Computed values

At the HSE06@PBE level, SnCd2O4 (Fd-3m) shows a calculated bandgap energy of 1.53 eV.